* tetragonal Al<sub>2</sub>Rh<sub>2</sub>Y (I4/mmm, #139), at the lattice parameters of YCo<sub>2</sub>Al<sub>2</sub>: MACE-MPA-0 (machine-learned potential) elastic constant C44 37.12 GPa, Poisson's ratio (Hill average) 0.421, longitudinal speed of sound in a polycrystal 5.900 km/s, transverse speed of sound in a polycrystal 2.184 km/s, elastic Debye temperature 292.3 K
* HfGeO4 (I41/a): r2SCAN+rVV10 median energy of the optical transitions 10.11 eV